DFT results

[r²SCAN+rVV10] LiBa2Cu (space group P63/mmc): density = 3.69 g/cm³, energy above competing phases = 71 meV/atom, cohesive energy = 2.48 eV/atom, states at Fermi level = 0.48 per eV per atom
[DFT-r2SCAN] Sc6Se5 (space group C2/m), (10-1) surface: work function = 3.13 eV
[DFT-r2SCAN] Fe3AlSi2 (space group P-3m1), (01-12)-oriented surface, spin polarisation off: surface energy = 2.46 J/m2
[the study of a defect (r²SCAN, against HSE06's band edges)] AgCdGaTe3 (space group Cm), Zn on Ga's site: defect's formation energy in mid-gap, under the growth that favours it = -0.01 eV
[r²SCAN+rVV10] BiRhTe (space group P213): density = 10.45 g/cm³, energy above competing phases = -80 meV/atom, cohesive energy = 4.06 eV/atom; vs measured: BiRhTe (pyrite type): density = 10.61 g/cm³ (298 K, X-ray density)
[DFT-r2SCAN] hexagonal La2O3 (space group P-3m1), (01-12) surface: surface energy = 0.87 J/m2
[DFT-r2SCAN] Au5Ga2 (space group Pnma): volume = 18.4 Å³/atom
[DFT-r2SCAN] BiRhSe (space group P213), (100)-oriented surface: adsorption energy of whole H2S in r2SCAN = -0.88 eV